Simulation summary

CoNi2Al2 [I4/mmm], (001) surface, 7.2 Å film
functional: HISS
remark: doubtful: it includes the strain energy of another functional's geometry
surface energy: 2.29 J/m2

orthorhombic perovskite BaTiO$_{3}$, Y$_{Ba}$, 1 of 8 replaced
functional: hybrid DFT (HSE06)
calculated widest gap near the Fermi level: 3.573 eV
calculated gap between filled and empty levels: 0.000 eV
experiment: BaTiO3 (P4mm): band gap = 3.3 eV (n-type)

MoVSe2Te2 [Pm], sheet, 1 layer
functional: DFT (LDA)
net magnetic moment: 0.06 μB/atom

Zr$_{3}$Pd$_{5}$ [No. 123]
functional: PET-OMat-S (machine-learned potential)
volume: 17.8 Å³/atom

NiIn$_{3}$ [No. 136], (100) surface plane, slab thickness = 16.9 Å
functional: vdW-DF-cx
work function: 4.05 eV

SnGe$_{14}$C [No. 156], neutral V$_{C}$, 64-site supercell, all Δμ = 0 relative to the elemental phases
functional: DFT (LDA)
remark: doubtful: it includes the strain energy of another functional's geometry
formation energy: -3.19 eV

Mg$_{3}$Sc$_{3}$CuGe$_{2}$ [No. 157], Pb$_{Ge}$, 1 of 6 replaced
functional: MACE-MPA-0 (machine-learned potential)
substitution energy: 1.11 eV

YMn2Ga4 [I4/mmm], (101) surface, 8.0 Å film
functional: hybrid DFT (HSE06)
remark: doubtful: it includes the strain energy of another functional's geometry
surface energy: 0.77 J/m2